{"compound": "Zr₅Sc₃", "space_group": "Cmmm", "method": "r2SCAN", "Sc 3d orbital occupancy per atom": 1.8, "mean energy of the filled scandium 3d states measured from the Fermi level [eV]": -1.13, "Zr 4d orbital occupancy per atom": 3.2, "mean energy of the filled zirconium 4d states measured from the Fermi level [eV]": -1.23}
{"compound": "InCeSrBr₆", "space_group": "P3̄1c", "method": "r2SCAN+U", "Br 4p orbital occupancy per atom": 5.5, "occupied Br 4p band centre relative to the VBM [eV]": -2.31}
{"compound": "CrTlFr₂F₆", "space_group": "Fm3̄m", "method": "r2SCAN+U", "Tl 6s orbital occupancy per atom": 1.9, "occupied Tl 6s band centre relative to the VBM [eV]": -2.79, "Tl 6p orbital occupancy per atom": 0.5, "occupied Tl 6p band centre relative to the VBM [eV]": -4.76, "Cr 3d orbital occupancy per atom": 3.9, "occupied Cr 3d band centre relative to the VBM [eV]": -1.84}
{"compound": "PuCoO₄", "space_group": "Cmmm", "method": "r2SCAN+U", "Co 3d orbital occupancy per atom": 7.1, "occupied Co 3d band centre relative to the VBM [eV]": -2.92, "Pu 6d orbital occupancy per atom": 1.5, "occupied Pu 6d band centre relative to the VBM [eV]": -4.15, "Pu 5f orbital occupancy per atom": 4.7, "occupied Pu 5f band centre relative to the VBM [eV]": -2.14}
{"compound": "Cr₂BiCsO₈", "space_group": "C2/m", "method": "r2SCAN", "Cs 5p orbital occupancy per atom": 6.0, "occupied Cs 5p band centre relative to the VBM [eV]": -6.18, "Bi 6s orbital occupancy per atom": 1.7, "occupied Bi 6s band centre relative to the VBM [eV]": -7.77, "Bi 6p orbital occupancy per atom": 1.1, "occupied Bi 6p band centre relative to the VBM [eV]": -4.44}
{"compound": "InZnTlCl₆", "space_group": "P312", "method": "r2SCAN+rVV10", "Tl 6s orbital occupancy per atom": 2.0, "occupied Tl 6s band centre relative to the VBM [eV]": -2.77, "Tl 6p orbital occupancy per atom": 0.7, "Zn 3d orbital occupancy per atom": 10, "occupied Zn 3d band centre relative to the VBM [eV]": -5.46, "In 5s orbital occupancy per atom": 0.8}
{"compound": "Mn₂MgGe₄O₁₂", "space_group": "C2", "method": "r2SCAN+U", "Mn 3d orbital occupancy per atom": 4.9, "occupied Mn 3d band centre relative to the VBM [eV]": -3.66, "Ge 4s orbital occupancy per atom": 0.5, "occupied Ge 4s band centre relative to the VBM [eV]": -8.48, "Ge 4p orbital occupancy per atom": 1.0, "occupied Ge 4p band centre relative to the VBM [eV]": -5.28}
{"compound": "BaGe", "space_group": "I4₁/amd", "method": "r2SCAN", "Ba 5p orbital occupancy per atom": 6.0, "mean energy of the filled barium 5p states measured from the Fermi level [eV]": -13.97, "Ge 4s orbital occupancy per atom": 1.7, "mean energy of the filled germanium 4s states measured from the Fermi level [eV]": -7.86, "Ge 4p orbital occupancy per atom": 3.5, "mean energy of the filled germanium 4p states measured from the Fermi level [eV]": -1.74}
{"compound": "RbAgPdF5", "space_group": "Imma", "method": "r2SCAN", "F 2p orbital occupancy per atom": 5.6, "mean energy of the filled fluorine 2p states measured from the Fermi level [eV]": -3.92}
{"compound": "Ni₂₁Lu₂B₆", "space_group": "Fm3̄m", "method": "r2SCAN", "B 2p orbital occupancy per atom": 2.8, "mean energy of the filled boron 2p states measured from the Fermi level [eV]": -4.75}
{"compound": "La2Au3ZnGa4", "space_group": "P-4m2", "method": "r2SCAN", "La 5d orbital occupancy per atom": 2.2, "mean energy of the filled lanthanum 5d states measured from the Fermi level [eV]": -2.38, "La 4f orbital occupancy per atom": 0.2, "mean energy of the filled lanthanum 4f states measured from the Fermi level [eV]": -1.81, "Au 5d orbital occupancy per atom": 9.5, "mean energy of the filled gold 5d states measured from the Fermi level [eV]": -5.23}
{"compound": "Cu₃RbS₂", "space_group": "C2/m", "method": "r2SCAN", "Rb 4p orbital occupancy per atom": 6.0, "occupied Rb 4p band centre relative to the VBM [eV]": -12.10, "Cu 3d orbital occupancy per atom": 9.8, "occupied Cu 3d band centre relative to the VBM [eV]": -2.59, "S 3p orbital occupancy per atom": 5.1, "occupied S 3p band centre relative to the VBM [eV]": -4.19}
{"compound": "NiCo₂W", "space_group": "P4/mmm", "method": "r2SCAN", "W 5d orbital occupancy per atom": 5.0, "mean energy of the filled tungsten 5d states measured from the Fermi level [eV]": -4.03, "Co 3d orbital occupancy per atom": 7.9, "mean energy of the filled cobalt 3d states measured from the Fermi level [eV]": -2.54, "Ni 3d orbital occupancy per atom": 8.8, "mean energy of the filled nickel 3d states measured from the Fermi level [eV]": -2.67}
{"compound": "CeLiCsS₃", "space_group": "P2₁/m", "method": "r2SCAN+rVV10", "Cs 5p orbital occupancy per atom": 6.0, "occupied Cs 5p band centre relative to the VBM [eV]": -7.31, "Ce 5d orbital occupancy per atom": 2.1, "Ce 4f orbital occupancy per atom": 1.0, "occupied Ce 4f band centre relative to the VBM [eV]": -0.62, "S 3p orbital occupancy per atom": 4.8}
{"compound": "Mo₂MgO₇", "space_group": "P2₁/c", "method": "r2SCAN", "Mo 4d orbital occupancy per atom": 3.4, "occupied Mo 4d band centre relative to the VBM [eV]": -3.47, "O 2p orbital occupancy per atom": 4.8, "occupied O 2p band centre relative to the VBM [eV]": -1.85}
{"compound": "CoTi₅As₂", "space_group": "I4/mcm", "method": "r2SCAN", "As 4p orbital occupancy per atom": 3.9, "mean energy of the filled arsenic 4p states measured from the Fermi level [eV]": -4.18}
{"compound": "AuIrMg₄La₂", "space_group": "Amm2", "method": "r2SCAN", "Au 5d orbital occupancy per atom": 9.6, "mean energy of the filled gold 5d states measured from the Fermi level [eV]": -5.33}
{"compound": "trirutile-type Al₂TeO₆", "method": "r2SCAN", "Al 3p orbital occupancy per atom": 0.7, "occupied Al 3p band centre relative to the VBM [eV]": -4.66, "Te 5s orbital occupancy per atom": 0.7, "occupied Te 5s band centre relative to the VBM [eV]": -10.42, "Te 5p orbital occupancy per atom": 1.3, "occupied Te 5p band centre relative to the VBM [eV]": -6.26}
{"compound": "TaFeO₄", "space_group": "Pnc2", "method": "r2SCAN+U", "Fe 3d orbital occupancy per atom": 5.6, "occupied Fe 3d band centre relative to the VBM [eV]": -5.66, "Ta 5d orbital occupancy per atom": 2.3, "occupied Ta 5d band centre relative to the VBM [eV]": -4.09, "O 2p orbital occupancy per atom": 5.0, "occupied O 2p band centre relative to the VBM [eV]": -2.73}
{"compound": "MnHf₄Sb₂", "space_group": "I4/mcm", "method": "r2SCAN", "Hf 5d orbital occupancy per atom": 3.1, "mean energy of the filled hafnium 5d states measured from the Fermi level [eV]": -2.12, "Mn 3d orbital occupancy per atom": 5.7, "mean energy of the filled manganese 3d states measured from the Fermi level [eV]": -2.26, "Sb 5s orbital occupancy per atom": 1.5, "mean energy of the filled antimony 5s states measured from the Fermi level [eV]": -9.81}
{"compound": "NpTl₂KBr₆", "space_group": "P2₁/c", "method": "r2SCAN+U", "K 3p orbital occupancy per atom": 6.0, "occupied K 3p band centre relative to the VBM [eV]": -13.16, "Tl 6s orbital occupancy per atom": 2.0, "occupied Tl 6s band centre relative to the VBM [eV]": -4.26, "Tl 6p orbital occupancy per atom": 0.7, "Np 6d orbital occupancy per atom": 1.7}
{"compound": "Al₉Ga₂Zn", "space_group": "P4/mmm", "method": "r2SCAN", "Al 3p orbital occupancy per atom": 2.1, "mean energy of the filled aluminum 3p states measured from the Fermi level [eV]": -4.67}
{"compound": "Al₃PdZr₂", "space_group": "P6₃/mmc", "method": "r2SCAN", "Zr 4d orbital occupancy per atom": 3.1, "mean energy of the filled zirconium 4d states measured from the Fermi level [eV]": -1.65, "Pd 4d orbital occupancy per atom": 9.2, "mean energy of the filled palladium 4d states measured from the Fermi level [eV]": -3.82, "Al 3p orbital occupancy per atom": 2.3, "mean energy of the filled aluminum 3p states measured from the Fermi level [eV]": -3.17}
{"compound": "OsAg₂RbBr₈", "space_group": "P1̄", "method": "r2SCAN+rVV10", "Br 4p orbital occupancy per atom": 5.4, "mean energy of the filled bromine 4p states measured from the Fermi level [eV]": -2.72}